Computed values

formula	space group	case	functional	calculated band-gap energy [eV]
LiSc2TaO6	P2_1/c	-	HSE	5.55
Sc6SiGeC2	Fm-3m	+1.6% biaxial strain in the (001) plane	v2-sregTM	0.00
CrMo2Ir6Zn3	Cmmm	-	LDA (VWN)	0.00
CsKSb2SSe3	P1	-	HSE	2.26